Calculated properties

## Ag2Ga2SO3 in C2
optPBE-vdW results
remark: doubtful: it includes the strain energy of another functional's geometry
enthalpy of mixing ΔH_mix from the I4̄2d end members AgGaS₂ and AgGaO₂: 8.156 meV/atom

## AgGaSO in I2₁2₁2₁, #24
revTPSS results
remark: doubtful: it includes the strain energy of another functional's geometry
enthalpy of mixing ΔH_mix from the I4̄2d end members AgGaS₂ and AgGaO₂: 13.02 meV/atom